Simulation summary

We ran PET-OMAD-S (machine-learned potential) on Re3N (P-6m2) and found that its mean atomic volume is 12.1 A^3/atom.

We ran DFT (PBE) on ordered NiSi0.75Ge0.25 (Pm) ((010) biaxial strain, ε = -1.5%) and found that its mean atomic volume is 12.5 A^3/atom.